Calculations on an O atom (bonded to 1 In, 2 Ga and 1 Zn; to 1 In and 2 Ga without the defect; 2.95 Å from the defect) at an O vacancy holding one H (charge -1; as H on metal; the missing O was bonded to 2 In and 1 Zn; nearest metals In at 1.6 Å, In at 1.8 Å, Zn at 2.2 Å, Zn at 2.6 Å and In at 3.4 Å) in amorphous InGaZnO4 of low density (5.24 g/cm³) with HSE06 on r2SCAN geometries (remark: such values missed their lab check; a learned potential made the glass; metals trap two of the electrons, and in HSE06 such forms are almost never as stable as charge +1) yield an oxygen-17 quadrupolar coupling C_Q of -3.49 MHz.